Within r2SCAN+rVV10, a surface Co atom (bonded to 9 Co, and to Sn of the adsorbate; level with the adsorbate-free surface's top heavy atom; one of 2 alike) beside reacted SnCl4 (split into Sn (on Co) and 4 × Cl (on Co)) on clean Co(0001) surface (adsorbate coverage of 1.19 per nm²) (remark: other products may be lower) is found to have a shortest Co–Co bond length of 2.36 Å, a largest bonded Co–Co distance of 2.53 Å and a Co–Sn(ads) bond length of 2.58 Å.